- RbGdSeS (space group R3m, rhombohedral): r²SCAN+rVV10 average spin moment m_s per Gd site including the moments it induces 7 μ_B
- Sr2FeAlO6 (space group P4/mmm, tetragonal): DFT-r2SCAN average spin moment m_s per Fe site including the moments it induces 3.72 μ_B
- RhGeF6 (space group P-1, triclinic): DFT-r2SCAN average spin moment m_s per Rh site including the moments it induces 1 μ_B
- Rh2VIn (space group P4/mmm, tetragonal): DFT-r2SCAN (remark: With all its spins parallel, the crystal lies 12 meV per spin above this order in r2SCAN, which is far more than in the model. So its spins don't follow the model, and none of these values can be relied on) average spin moment m_s per V site including the moments it induces 1 μ_B
- Y2NiAlO6 (space group P21/c, monoclinic): r²SCAN+U average spin moment m_s per Ni site including the moments it induces 1 μ_B
- LuCoH3 (space group Cmcm): DFT-r2SCAN average spin moment m_s per Co site including the moments it induces 0.86 μ_B
- LaFeIrGe2 (space group I-4m2): DFT-r2SCAN average spin moment m_s per Fe site including the moments it induces 3.11 μ_B
- Li8NbO6 (space group P-1, triclinic): DFT-r2SCAN average spin moment m_s per Nb site including the moments it induces 1 μ_B
- K2CoI4 (space group P21/m, monoclinic): r²SCAN+U+rVV10 average spin moment m_s per Co site including the moments it induces 3 μ_B
- Ti5CoAs2 (space group I4/mcm, tetragonal): DFT-r2SCAN average spin moment m_s per Co site including the moments it induces 1.77 μ_B
- Mg6NiCoO8 (space group P4/mmm, tetragonal): DFT-r2SCAN average spin moment m_s per Ni site including the moments it induces 1.87 μ_B, average spin moment m_s per Co site including the moments it induces 2.9 μ_B
- Ba2ZnPtO6 (space group Fm-3m): DFT-r2SCAN average spin moment m_s per Pt site including the moments it induces 1.99 μ_B
- C8H20Br2CoO6 (space group P-1, triclinic): r²SCAN+rVV10 average spin moment m_s per Co site including the moments it induces 3 μ_B
- AgNiF3 (space group Cmcm): r²SCAN+U average spin moment m_s per Ni site including the moments it induces 2 μ_B
- La2CuRuO6 (space group P-1, triclinic): r²SCAN+U average spin moment m_s per Cu site including the moments it induces 1 μ_B, average spin moment m_s per Ru site including the moments it induces 2 μ_B
- Gd2CoPo2O6(SO4)2 (space group P-1, triclinic): r²SCAN+U average spin moment m_s per Gd site including the moments it induces 7 μ_B, average spin moment m_s per Co site including the moments it induces 3 μ_B
- MgCrSiO5 (space group C2/c): r²SCAN+U average spin moment m_s per Cr site including the moments it induces 2 μ_B
- ZrCoNi (space group Imma, orthorhombic): DFT-r2SCAN average spin moment m_s per Co site including the moments it induces 0.93 μ_B
- RbCoCl3 (space group P63/mmc): r²SCAN+U+rVV10 average spin moment m_s per Co site including the moments it induces 3 μ_B
- ZnNiPdF6 (space group P-31c, trigonal): r²SCAN+U average spin moment m_s per Ni site including the moments it induces 2 μ_B, average spin moment m_s per Pd site including the moments it induces 2 μ_B
- NbCo (space group Cmcm, orthorhombic): DFT-r2SCAN (remark: With all its spins parallel, the crystal lies 30 meV per spin above this order in r2SCAN, which is far less than in the model. So its spins don't follow the model, and none of these values can be relied on) average spin moment m_s per Co site including the moments it induces 0.59 μ_B
- CoC4N6 (space group Pnnm): DFT-r2SCAN average spin moment m_s per Co site including the moments it induces 3 μ_B
- NiPS (space group Pmn21): DFT-r2SCAN average spin moment m_s per Ni site including the moments it induces 0.59 μ_B
- Li2ReCl6 (space group R-3, rhombohedral): r²SCAN+rVV10 average spin moment m_s per Re site including the moments it induces 3 μ_B